compound, symmetry, case, functional, remark, result
CH2NCCH on Al/Cu-terminated θ-CuAl2(101), -, -, optB88-vdW//rev-vdW-DF2, the same calculation in rev-vdW-DF2 missed its lab check, "energy of adsorption (negative = exothermic) -2.63 eV; ΔEf (vs. CH4(g), NH3(g), H2(g)) 4.50 eV"
intermediate in the aqueous cleavage of the Si-H bond of Si(SiH3)(SnH3)(OH)-H (a cluster model of SiGeSn) by HF2⁻, -, "3 further explicit waters, etchant at 1 mol/L, associative path; at this point: adduct", ωB97M-V/SMD//B3LYP-D4, -, Wiberg bond index of the Si–H bond to the leaving group 0.87; intrinsic atomic orbital (IAO) charge on the Si center 1.10 e; IAO charge q(H) of the leaving atom -0.18 e; WBI of the newly formed Si–F bond 0.48
adsorbate-free Mo(110), -, "S atom (bonded to 4 Mo of the surface) of reacted SF4 (split into S (on Mo) and 4 × F (on Mo)), 0.89 nm⁻² coverage", RPBE ΔSCF on r2SCAN+rVV10 geometries, "its lab check passed, but had no case like this; other products may be lower", BE(S 2p3/2) relative to the Fermi edge with single-line experimental calibration 161.68 eV
silicon nitride (Si3N4), P31c, "α-Si3N4-type structure, pulled along [2-1-10], all other stress components zero", r2SCAN, -, lateral strain in the [01-10] direction at 15% elongation -4.5 %; lateral strain in the [01-10] direction at 17.5% elongation -5.4 %; lateral strain in the [01-10] direction at 18.4% elongation -5.7 %; lateral strain in the [01-10] direction at 18.8% elongation -5.9 %; lateral strain in the [01-10] direction at 19.1% elongation -6.1 %